Calculated properties

crystal, method, remark, intrinsic forward barrier from the minimum immediately before the transition state [eV], reverse E_a from the product-side minimum next to the TS [eV]
the reaction CH3CH2CH2CH2* → CH3CH2CHCH2* + H* on Rh(100), non-spin-polarized r2SCAN+rVV10//rev-vdW-DF2, the same calculation in rev-vdW-DF2 missed its lab check; these minima needn't be the lowest, -0.006, 0.664